Simulation summary

trigonal Be2CaP2 (P-3m1) by ensemble Monte Carlo (on r2SCAN's valleys corrected by HSE06) => μ_e along the field (Monte Carlo, 600 K) 61 cm²/(V s), average energy per electron at 600 K in an electric field of 100 kV/cm 0.094 eV, mean electron velocity over the first 50 nm of travel (E = 100 kV/cm, T = 600 K) 0.54 10⁷ cm/s, electron drift velocity at 100 kV/cm and 600 K 0.55 10⁷ cm/s